First-principles data

Within DFT (PBEsol), a two-dimensional crystal of TiSn<sub>2</sub>S<sub>6</sub> is found to have an electron affinity (EA) of 5.8 eV.